Q: What does DFT-PBEsol give for YInO3 (R32)?
A: The mean electronic relative permittivity is 4.483, the long-wavelength refractive index (mean over directions) is 2.117 and the birefringence (extraordinary less ordinary index) is -0.071.

Q: What does DFT-PBE give for ordered Cd$_{0.5}$Zn$_{0.5}$GeO$_{3}$ (R3)?
A: The mean electronic relative permittivity is 4.663 and the long-wavelength refractive index (mean over directions) is 2.159.

Task: estimate the DFT-r2SCAN result for MgSnPbBr6 (P312).
Answer: mean electronic relative permittivity 4.623 and long-wavelength refractive index (mean over directions) 2.150

Q: What does DFT-PBEsol give for ordered CaBr$_{1.5}$Cl$_{0.5}$ (Pm)?
A: The mean electronic relative permittivity is 3.214 and the long-wavelength refractive index (mean over directions) is 1.793.

Task: estimate the DFT-PBE result for HfZrTi2O8 (P2).
Answer: mean electronic relative permittivity 5.824 and long-wavelength refractive index (mean over directions) 2.413

Task: estimate the DFT-PBE result for ordered Mg$_{0.25}$Zn$_{0.75}$S (P$\bar{4}$3m).
Answer: mean electronic relative permittivity 5.389, long-wavelength refractive index (mean over directions) 2.321 and birefringence (extraordinary less ordinary index) 0.000

Task: estimate the DFT-PBE result for MgCdZnO$_{3}$ (P$\bar{3}$m1) (remark: doubtful).
Answer: mean electronic relative permittivity 5.352 and long-wavelength refractive index (mean over directions) 2.313

Task: estimate the DFT-PBE result for Cs2HfF6 (P-3m1).
Answer: mean electronic relative permittivity 2.216, long-wavelength refractive index (mean over directions) 1.489 and birefringence (extraordinary less ordinary index) -0.023

Q: What does DFT-PBE give for Zn3CdTe2Se2 (Fmm2) (remark: doubtful)?
A: The mean electronic relative permittivity is 9.010 and the long-wavelength refractive index (mean over directions) is 3.002.

Q: What does DFT-r2SCAN give for B3 BeS?
A: The mean electronic relative permittivity is 4.940, the long-wavelength refractive index (mean over directions) is 2.223 and the birefringence (extraordinary less ordinary index) is 0.000.

Q: What does DFT-PBE give for KNaZn2F6 (Fm-3m)?
A: The mean electronic relative permittivity is 2.285, the long-wavelength refractive index (mean over directions) is 1.512 and the birefringence (extraordinary less ordinary index) is 0.000.

Q: What does DFT-PBEsol give for α-PbO2-type TiO$_{2}$?
A: The mean electronic relative permittivity is 7.510.
Experimentally, TiO2 (rutile, P42/mnm) has an electronic permittivity of 7.37 (weighted mean over directions).